First-principles data

Within r²SCAN with HSE06 band edges, rhodium incorporated on the tantalum sublattice in B-tantalum pentoxide (using elemental reference phases for the atomic chemical potentials) (remark: not checked against measurements) is found to have a formation energy ΔEf with the Fermi level at the center of the bandgap of 8.77 eV and a stable charge state q at midgap EF of -2 e.
Magnesium incorporated on the yttrium sublattice in yttrium aluminum garnet (YAG) (using elemental reference phases for the atomic chemical potentials) was studied in HSE06 (remark: a hybrid suits this metal reservoir poorly; not checked against measurements), where its formation energy ΔEf with the Fermi level at the center of the bandgap equals 4.14 eV, its stable charge state q at midgap EF equals -1 e, its E_form at the VBM (q = +3) equals 5.33 eV, its E_form at the VBM (q = +1) equals 5.36 eV, its E_form at the VBM (q = 0) equals 6.30 eV and its E_form at the VBM (q = -1) equals 7.29 eV.